Simulation summary

r2SCAN+rVV10 predicts that the band of the symmetric Mo-O stretch of O bonded to Mo (one mode per cell) at the reacting site after the step Si-H* + MoO2Cl2 → Si-MoO2Cl* + HCl on Si(111) slab with a single H atom adsorbed on every top-layer atom (1.2 nm² cell) (remark: the product may have lower forms) has an ω_harm of 1010 cm-1 and a harmonic frequency of the deuterated isotopologue (D replacing H) of 1010 cm-1.
rev-vdW-DF2 predicts that the band of the O-H stretch of weakly hydrogen-bonded OH bonded to Si (2 modes per cell) at the reacting site after the step O-H* + SiPh(OMe)3 → O-SiPh(OMe)2* + MeOH on low-cristobalite SiO2(101) (single-silanol coverage: 4.9 nm⁻²) (1.6 nm² cell) (remark: such values missed their lab check in r2SCAN+rVV10; the product may have lower forms) has a harmonic vibrational frequency (intensity-weighted average) of 3589 cm-1.